DFT results

(11-20)-oriented ZnGaScO4 surface in R3m, No. 160, 8.2 Å film
functional: PBEsol
IP: 5.93 eV

(010)-oriented ScYN2 surface in C2/m, No. 12, 8.3 Å film
functional: HSEsol
IP: 3.36 eV

silicon nitride, slab model of the (0001) surface, about 7 Å thick, with As for the outermost N
functional: LDA
IP: 5.52 eV

(11-20)-oriented sodium lutetium sulfide surface in R-3m, No. 166, 3.9 Å film
functional: r²SCAN
IP: 6.00 eV

SnHf2S3O3, two-dimensional structure
functional: HSE06@PBE
remark: doubtful
IP: 6.36 eV

Pd2Pt2Se4TeS3, two-dimensional structure
functional: r²SCAN
IP: 5.61 eV

WSSe in P-3m1, No. 164, two-dimensional structure, 4 layers
functional: PBE+D3(BJ)
IP: 4.44 eV

(110)-oriented Na2ClF surface in P4/mmm, No. 123, 13.3 Å film
functional: PBEsol
IP: 6.54 eV

(0001)-oriented corundum-type indium(III) oxide surface, 4.9 Å film
functional: HSE06@PBE
IP: 6.68 eV
measured: In2O3 (Ia-3): ionisation energy = 8.15 eV

LiAlS2 in P3m1, (11-20) surface, 9.4 Å film
functional: HSE03
IP: 6.55 eV

B6C3SeS2, sheet
functional: r2SCAN+rVV10
remark: doubtful
IP: 4.82 eV

(11-20)-oriented ordered Sc0.5In0.5N surface in P3m1, No. 156, 8.9 Å film
functional: B3LYP+D3(BJ)-ATM
IP: 5.32 eV